Task: estimate the r2SCAN meta-GGA result for a Zn atom (bonded to 5 O; 3.73 Å from the defect) at interstitial H (charge +1; as a hydroxyl; nearest metals Zn at 2.3 Å, In at 2.6 Å, In at 2.6 Å, Zn at 2.6 Å and In at 3.0 Å) in non-crystalline In–Ga–Zn oxide with [In]:[Ga]:[Zn] = 4:2:3 (remark: such values missed their lab check; a learned potential made the glass; the structure isn't a minimum in HSE06; includes a lasting rearrangement of the glass).
Answer: quadrupole coupling C_Q of ⁶⁷Zn -14.1 MHz and field-gradient asymmetry η 0.85

Task: estimate the DFT (PBEsol) result for Ir_ad on fcc Ir(331) (bigger slab supercell, 180 atomic sites, without reconstruction) (remark: the same calculation in r2SCAN missed its lab check).
Answer: migration barrier (along [-110]) 1.12 eV and migration barrier (across [-110]) 1.70 eV

Q: What does rev-vdW-DF2//r2SCAN+rVV10 give for MoCl5 adsorbed on a full inhibitor layer of 2,2,6,6-tetramethyl-3,5-heptanedione (enol) (bound by Hthd + OH* → C11H19O2* + H2O; 1.4 per nm²) on amorphous SiO2 with 4.1 OH/nm² (1.45 nm² surface unit cell) (remark: not checked against measurements; one patch of a glass that a learned potential made; the reference layer relaxed to a lower form; the slab has a lower form)?
A: The molecular adsorption energy (negative if bound) is -0.58 eV.

Q: What does r2SCAN meta-GGA give for an O atom (of a hydroxyl; neighbours Zn at 2.03 Å (which has 4 O), Zn at 2.07 Å (4 O), In at 2.33 Å (6 O); H at 0.965 Å; 0.97 Å from the defect) at interstitial H (charge +1; as a hydroxyl; nearest metals Zn at 2.6 Å, Zn at 2.6 Å, Zn at 2.7 Å, In at 2.9 Å and Ga at 3.1 Å) in InGaZnO4 quenched into the amorphous state at 270 K ps⁻¹ (remark: such values missed their lab check; a learned potential made the glass)?
A: The quadrupole coupling C_Q of ¹⁷O is -6.98 MHz and the field-gradient asymmetry η is 0.38.